First-principles data

DFT (PBEsol) run on perovskite BaZrO3 with 1 N and 1 F both substituting for O per 8 formula units, most stable configuration found, relaxed to zero stress, Pmm2, apc ≤ bpc ≤ cpc, single-domain at 0 K, fixed strain (remark: not checked against measurements; its symmetry isn't settled) finished: permittivity between fields of ±1 MV/cm (along c) = 55.8, polarization induced by 1 MV/cm (along c) = 4.85 μC/cm², energy density stored at 1 MV/cm (along c) = 2.41 J/cm³
r²SCAN+rVV10 run on glassy GeS2, reaction Ge-S + HCl → Ge-Cl + H-S of one molecule with one Ge-S bond, mean of representative bonds, n = 3 (remark: this method missed its lab check on reaction energies; a learned potential made the glass) finished: reaction energy (from the free gas and the empty glass, negative if favourable) = 0.02 eV
ωB97M-V/SMD//B3LYP-D4 run on second transition state in the aqueous cleavage of the Si-C bond of SiF3-CH2SiH3 (a cluster model of SiC or SiCO) by OH⁻ with N(CH3)4⁺, 3 further explicit waters, etchant at 1 mol/L, its parts already together, associative path; at this point: Si-O forms, Si-C breaks and H transfer finished: Si-C Wiberg bond order (bond to the leaving group) = 0.32, intrinsic atomic orbital charge on the central Si = 1.94 e, intrinsic atomic orbital charge on the leaving C = -1.10 e, Si-O Wiberg bond order (forming bond) = 0.42
PBEsol on HSE06 geometries run on alpha-quartz SiO2, Na_{i}-Mg_{Si} pair, charge 0, spin 1/2, about C1 symmetry, nucleus: Si with 4 O at 1.60 to 1.64 Å, 1.64 Å from the atom with the most spin (remark: the isotropic part lacks core polarization) finished: isotropic ²⁹Si hyperfine coupling a = 16.3 MHz, axial ²⁹Si hyperfine coupling b (A∥ = a + 2b) = -1.28 MHz
transition-state theory on r²SCAN+rVV10 run on amorphous SiOCN with 11 at.% H (Si40O40N18C10H14 model), reaction Si-N + HBr → Si-Br + H-N of one molecule with one Si-N bond, one representative 1.73 Å bond, attacked Si coordinated by 3 O and 1 N, leaving N by 3 Si at 115° and 122° to that bond (remark: not checked against measurements; the glass is a bond-switching model; the highest of 2 saddles; no tunnelling or back reaction) finished: log10 of the prefactor in s⁻¹ (including the zero-point term, 25 °C) = 12.3, log10 of the rate constant in s⁻¹ (once the molecule is beside the bond, 400 °C) = -5.3, log10 of the rate per bond in s⁻¹ (in equilibrium with the gas at 1 bar, 400 °C) = -9.3, log10 of the prefactor in s⁻¹ (including the zero-point term, 400 °C) = 12.2, log10 of the rate constant in s⁻¹ (once the molecule is beside the bond, 900 °C) = 2.1, log10 of the rate per bond in s⁻¹ (in equilibrium with the gas at 1 bar, 900 °C) = -3.0
r²SCAN+rVV10 run on Si0.5Ge0.5(100)-(2×1):H (one H per dimer atom), etch step (*Ge)(*Si)(*SiH)Ge(OH) + H2O(g) + H2O(g) → (*Ge)(*Si)Ge(OH)2 + *SiH2 + H2O(g) (H2O breaking the Ge-Si dimer bond, with a second H2O as the proton's relay), Ge bound before reaction to one O (1.81 Å), two Si (2.40 and 2.48 Å) and another Ge (2.45 Å), of which the 2.48 Å bond breaks, 1.22 nm² in-plane cell (remark: one random arrangement of the alloy) finished: length of the new Ge-O bond in the product = 1.80 Å, length of the new Si-H bond in the product = 1.48 Å
PBE0-D3(BJ) on r²SCAN+rVV10 geometries run on glassy InGaZnO4, reaction In-O + H2S → In-SH + H-O of one molecule with one In-O bond, at one 2.23 Å bond picked for a low transition state, with the attacked In bonded to 6 O, and the leaving O to 1 Ga, 2 Zn and 1 In at angles of 95°, 123° and 126° to the bond (remark: the same calculation in r2SCAN+rVV10 missed its lab check on reaction energies; a learned potential made the glass; other bonds change too; the search is unsure in glasses with a metal; the molecule falls apart with no barrier) finished: reaction energy (from the free gas and the empty glass, negative if favourable) = -0.06 eV
r2SCAN meta-GGA run on Si in Fd-3m, Se substituting for Si at the Lomer dislocation, Burgers vector 1/2⟨110⟩, line along ⟨110⟩, glide plane (001), core structure: 5/7 ring, one defect per 15.4 Å of line (remark: the crystal between the cell's cores is strongly sheared) finished: distance from Se to its nearest atom (at the core, charge +1) = 2.37 Å, Löwdin charge of Se (at the core, charge +1) = 0.02 e, Hirshfeld moment of Se (at the core, charge +1) = 0.05 μB, distance of its best site from the core's centre (charge +1) = 5.0 Å, excess Voronoi volume of its best site in the clean core (charge +1) = 1.9 %
RPBE//rev-vdW-DF2 run on Al(CH3CH(CH2)CH3)3 adsorbed on Al/Ni-terminated NiAl(110) precovered with 1.8 CH3CH(CH2)CH3 per nm², lateral cell area: 1.64 nm² (remark: the same calculation in rev-vdW-DF2 missed its lab check on clean surfaces; an adsorbed state may be short-lived) finished: adsorption energy (negative if bound) = 1.06 eV
DFT (PBEsol) run on Pt in Fm-3m, open step along [11-2] on the (111) surface, unreconstructed, one layer high, from the vicinal (132) surface with terraces 5.5 Å wide, for the Pt atom with 6 neighbours within 3.32 Å finished: outward displacement from the bulk site (normal to the vicinal surface) = -0.22 Å, mean change in its bond lengths from the bulk = -3.9 %, centre of its occupied d states (relative to the Fermi level) = -2.54 eV
HSE06 hybrid DFT run on monoclinic ZrO2 in P2_1/c, Si_{Zr}-C_{O} pair, charge +3, spin 1/2, on the O site with 3 Zr at a mean 2.09 Å, about C1 symmetry, nucleus: Zr with 6 O at 2.02 to 2.26 Å and 1 C at 2.73 Å, 2.73 Å from the atom with the most spin (remark: the isotropic part is numerically unsure by about 3 MHz; the isotropic part lacks core polarization) finished: principal ⁹¹Zr hyperfine value (smallest in size) = 3.98 MHz, principal ⁹¹Zr hyperfine value (middle in size) = 18.5 MHz, principal ⁹¹Zr hyperfine value (largest in size) = 22.2 MHz
rev-vdW-DF2 run on bare anatase TiO2(101), ordered monolayer of the carboxylic acid C8H8O2 (R-COOH → RCOO* + H*, R = benzyl, H* on a surface anion), 2.58 molecules per nm², 1 per cell (remark: not checked against measurements) finished: reaction energy per molecule (from the uncoated surface and the gas, negative if favourable) = -1.74 eV, reaction energy per area (from the uncoated surface and the gas, negative if favourable) = -4.5 eV/nm²